crystal  space group  case  functional  relative weight of the four-phonon channel in the scattering of phonons that carry heat, from HSE06-based Boltzmann transport at 600 K [%]  phonon mean free path at which the normalized cumulative κ_L reaches 0.5 (BTE with HSE06, T = 600 K) [nm]
V₂SiO₅  Fddd  temperature: 600  HSE06  10.2  9.0
Cr₂SiO₅  P1̄  temperature: 600  HSE06  3.7  64.0